Simulation summary

SiH3SiH2SiH2 adsorbed on Si-terminated CoSi2(111) precovered with 2.7 Me-amd per nm², 1.49 nm² cell, Me-amd: N,N'-dimethylacetamidinate
functional: rev-vdW-DF2
remark: the layer has a lower arrangement that the search missed
minimum bond length from adsorbed-species silicon to surface cobalt: 2.34 angstrom
nearest-neighbor distance from adsorbate Si to surface Si: 2.68 angstrom
largest Si-H bond length inside the adsorbate: 1.53 angstrom
largest Si-Si bond length inside the adsorbate: 2.36 angstrom